SOGGA11 run on Co5Pt3Pd2 in P4/mmm finished: near-Fermi-level density of states (DOS, window half-width ≈ 0.4 eV) = 1.273 states/eV per atom, spin polarization P close to the Fermi level = -60.84 %, largest atomic spin magnetic moment = 1.862 Bohr magnetons
r²SCAN+D3(BJ)-ATM run on hexagonal Ga2SrZn3 in P6/mmm, neutral zinc antisite on the gallium site, 36-atom host supercell finished: near-Fermi-level density of states (DOS, window half-width ≈ 0.4 eV) = 0.295 states/eV per atom
r2SCAN meta-GGA run on rhombohedral Mg8Pt6Sc in R-3 finished: near-Fermi-level density of states (DOS, window half-width ≈ 0.4 eV) = 0.372 states/eV per atom
r²SCAN+SOC run on BaGa4 in I4/mmm (remark: doubtful) finished: near-Fermi-level density of states (DOS, window half-width ≈ 0.4 eV) = 0.242 states/eV per atom
r2SCAN meta-GGA run on orthorhombic Mg5Y3 in Cmmm, lithium-on-magnesium substitution (site 3 of 3), 1 in every 20 substituted finished: near-Fermi-level density of states (DOS, window half-width ≈ 0.4 eV) = 0.792 states/eV per atom
vdW-DF2 run on cubic CaPdRhY in F-43m, neutral calcium vacancy, 32-atom host supercell finished: near-Fermi-level density of states (DOS, window half-width ≈ 0.4 eV) = 0.484 states/eV per atom
HSE06 hybrid DFT run on orthorhombic La2Pt5Zn5 in Pmmm finished: near-Fermi-level density of states (DOS, window half-width ≈ 0.4 eV) = 0.369 states/eV per atom
HSE06 hybrid DFT run on trigonal La2PdPt3Sn2 in P3m1 finished: near-Fermi-level density of states (DOS, window half-width ≈ 0.4 eV) = 0.483 states/eV per atom
optB86b-vdW run on tetragonal Al2AuZr in P4/mmm, platinum-on-gold substitution, 1 in every 8 substituted finished: near-Fermi-level density of states (DOS, window half-width ≈ 0.4 eV) = 0.407 states/eV per atom
r²SCAN+SOC run on tetragonal GaIr2Ti in I4/mmm finished: near-Fermi-level density of states (DOS, window half-width ≈ 0.4 eV) = 0.275 states/eV per atom
DFT (PBEsol) run on Mo3Al2C in P4132, W substituting for Mo, 1 in 12 finished: near-Fermi-level density of states (DOS, window half-width ≈ 0.4 eV) = 0.657 states/eV per atom
r²SCAN+rVV10 run on tetragonal In3S4 in I4_1/amd, aluminum-on-indium substitution (4-fold site), 1 in every 12 substituted finished: near-Fermi-level density of states (DOS, window half-width ≈ 0.4 eV) = 0.225 states/eV per atom
OFR2 run on rhombohedral Al8Ca3La in R3m, tantalum-on-calcium substitution (next to 12 Al, 3 Ca and 1 La), doped with 8.33% tantalum finished: near-Fermi-level density of states (DOS, window half-width ≈ 0.4 eV) = 0.495 states/eV per atom
v2-sregTM run on tetragonal MoPt4Rh4 in I4/mmm, neutral rhodium antisite on the platinum site, 27-atom host supercell finished: near-Fermi-level density of states (DOS, window half-width ≈ 0.4 eV) = 0.970 states/eV per atom
r2SCAN meta-GGA run on Nb4W3C3N4 in P3m1, As substituting for N (site 4 of 4), 25% As finished: near-Fermi-level density of states (DOS, window half-width ≈ 0.4 eV) = 0.262 states/eV per atom
DFT-LDA run on trigonal CuGa2Zr6 in P31m, tin-on-gallium substitution, 1 in every 12 substituted finished: near-Fermi-level density of states (DOS, window half-width ≈ 0.4 eV) = 1.143 states/eV per atom